Calculated properties

ordered TiS0.8Se1.2 in No. 8, Cm atomic arrangement with 47% mixed pairs by TM (remark: doubtful: it includes the strain energy of another functional's geometry) => formation energy -1.28 eV per atom
Rb4OsO4 in C2/m by DFT-HSE06 => formation energy -1.24 eV per atom
C6H18Cl2N2Pd in C2/m by DFT (LDA) (remark: doubtful: it includes the strain energy of another functional's geometry) => formation energy -0.39 eV per atom
Ru4Co4Si3Ge in Pm by PET-OMat-S (machine-learned potential) => formation energy -0.31 eV per atom
Fe2NiIrGe8 in Immm by DFT-PBEsol => formation energy -0.09 eV per atom
AgZnPS2O2 in No. 5 by DFT-r2SCAN => formation energy -1.15 eV per atom
LiFe2B2 in No. 139 by DFT-r2SCAN => formation energy -0.01 eV per atom
Zr4N4AtI3 in No. 2 by rev-vdW-DF2 => formation energy -1.63 eV per atom
MnSnPb in No. 46 by DFT-HSE06 (remark: doubtful) => formation energy 0.06 eV per atom
Sb3S4 in No. 166 by r²SCAN+rVV10 => formation energy -0.20 eV per atom
CdAl2B6 in No. 191 by DFT-HSE06 => formation energy 0.20 eV per atom
Ta2AuAl in I4/mmm by RPA@r²SCAN => formation energy -0.24 eV per atom